Computed values

Ca2H2ClBr (P4mm), S substituting for Cl, 1 in 4
functional: LDA
total spin magnetic moment of the cell: 0.926 μB
maximum local spin moment: 0.615 μB

SrZnPF (P4/nmm), Ge substituting for P, 1 in 8
functional: PBE
remark: doubtful
total spin magnetic moment of the cell: 0.333 μB
maximum local spin moment: 0.050 μB

ordered Si0.5Ge2.5N4 (Pm, #6), neutral Ge-site vacancy (site 1 of 5), 28-atom host supercell
functional: rSCAN
total spin magnetic moment of the cell: 4 μB
maximum local spin moment: 0.787 μB

InAl5N6 (R3, #146), neutral N-site vacancy (site 4 of 4), 24-atom host supercell
functional: LDA
remark: doubtful
total spin magnetic moment of the cell: 0.000 μB
maximum local spin moment: 0.000 μB

ordered Mg0.5Zn0.5S0.5Se0.5 (Pmm2, #25), Zn-site Sb, substituted fraction x = 1/8
functional: PBE
total spin magnetic moment of the cell: 0.997 μB
maximum local spin moment: 0.229 μB

ZrTi3O8 (C222), N substituting for O (site 2 of 3), 1 in 24
functional: r²SCAN
total spin magnetic moment of the cell: 1 μB
maximum local spin moment: 0.611 μB

ordered Ga0.6Al0.4P (Cm, #8), neutral P-on-Ga antisite (site 2 of 3), 30-atom host supercell
functional: PBEsol
remark: doubtful
total spin magnetic moment of the cell: 0.112 μB
maximum local spin moment: 0.013 μB

ZnS (I-4m2), neutral Zn vacancy, under -1% of biaxial strain in the (001) plane, 32-atom cell
functional: PBEsol
remark: doubtful: the moment doesn't fit the electron count, so bands are partly filled on this k-mesh
total spin magnetic moment of the cell: 0.882 μB
maximum local spin moment: 0.072 μB

HfZrS3Se (P3m1), neutral S vacancy (site 2 of 3), 24-atom cell
functional: LDA
remark: doubtful: the moment doesn't fit the electron count, so bands are partly filled on this k-mesh
total spin magnetic moment of the cell: 0.662 μB
maximum local spin moment: 0.157 μB

SrTiO3 (P4mm), neutral Sr vacancy, 40-atom cell
functional: PBE
remark: doubtful: the moment doesn't fit the electron count, so bands are partly filled on this k-mesh
total spin magnetic moment of the cell: 1.478 μB
maximum local spin moment: 0.070 μB

AlPS4 (I222, #23), S-site I, doped with 4.17% iodine
functional: optB88-vdW
remark: doubtful
total spin magnetic moment of the cell: 1 μB

ordered InSe0.75S0.25 (P3m1, #156), Se-site As (site 1 of 3), substituted fraction x = 1/12
functional: PBE+D3(BJ)
remark: doubtful: the moment doesn't fit the electron count, so bands are partly filled on this k-mesh
total spin magnetic moment of the cell: 0.555 μB
maximum local spin moment: 0.059 μB